First-principles data

Compound, Space group, System, Functional, Result
triniobium aluminide (Nb₃Al), Pm3̄n, "vacancies created by randomly removing Nb atoms, concentration 8% on the niobium sublattice, 6.2 per 100 sites overall", DFT (PBEsol), typical nearest-neighbour Al–Al separation 4.35 angstrom; typical distance d(Al–Nb) to the closest Nb atom 2.80 angstrom; typical nearest-neighbour Nb–Nb separation 2.57 angstrom
Ni₅Al₃, Cmmm, "random distribution of Ni on the Al sublattice, starting from ferromagnetic order, with defects on 17% of aluminum positions, or 6.2 out of 100 sites in the crystal", DFT (PBEsol), typical nearest-neighbour Al–Al separation 2.73 angstrom; typical distance d(Al–Ni) to the closest Ni atom 2.40 angstrom; typical nearest-neighbour Ni–Ni separation 2.45 angstrom